Computed values

Ag2 F6 Rh1 Tl1 [R-3, #148] | DFT (r2SCAN) | hole mass (in the ab plane): 2.8 m_e | hole mass (along c): 3.7 m_e
Cs2RuBr6 [I4/mmm] | r2SCAN+rVV10 | hole mass (in the ab plane): 2.2 m_e
C12H17NO3 [P-1, #2] | r2SCAN+rVV10 | hole mass (at 7° from the normal to the bc plane): 8.6 m_e | hole mass (at 16° from the normal to the ab plane): 22 m_e
Al1 Li3 S6 Y2 [C2/m, #12] | DFT (r2SCAN) | hole mass (at 3° from the normal to the ab plane): 0.65 m_e | hole mass (along b): 1.6 m_e | hole mass (at 3° from a): 2.1 m_e
Al2 Ba5 Er2 O13 Zr1 [P63/mmc, #194] | DFT (r2SCAN) | hole mass (in the ab plane): 2.3 m_e | hole mass (along c): 12 m_e
Sc2OBr3 [C2/m] | r2SCAN+rVV10 | hole mass (along b): 4.0 m_e
Cl6 Re1 Sr1 [R-3, #148] | r2SCAN+rVV10 | hole mass (in the ab plane): 5.0 m_e | hole mass (along c): 4.0 m_e
Ga1 In2 Ir1 [I41/amd, #141] | DFT (r2SCAN) | hole mass (in the ab plane): 0.21 m_e | hole mass (along c): 0.25 m_e